DFT results

Within HSE06 hybrid DFT, SrCuSF (P4/nmm, tetragonal) is found to have a Heyd–Scuseria–Ernzerhof (HSE06) bulk modulus B of 69 GPa, a shear modulus (HSE06) of 36 GPa and a Young's modulus E from the HSE06 hybrid functional of 92 GPa.
WC-type molybdenum monocarbide was studied in HSE06 hybrid DFT, where its Heyd–Scuseria–Ernzerhof (HSE06) bulk modulus B equals 392 GPa, its shear modulus (HSE06) equals 276 GPa and its Young's modulus E from the HSE06 hybrid functional equals 670 GPa.
Within HSE06 hybrid DFT, Be4NiO5 (Pmn21) is found to have a Heyd–Scuseria–Ernzerhof (HSE06) bulk modulus B of 217 GPa, a shear modulus (HSE06) of 140 GPa and a Young's modulus E from the HSE06 hybrid functional of 346 GPa.
MgNi4CrO7 (C2/m, monoclinic) was studied in HSE06 hybrid DFT, where its Heyd–Scuseria–Ernzerhof (HSE06) bulk modulus B equals 176 GPa, its shear modulus (HSE06) equals 101 GPa, its Young's modulus E from the HSE06 hybrid functional equals 254 GPa and its highest single-crystal Young's modulus over all directions (Y_max) equals 297 GPa.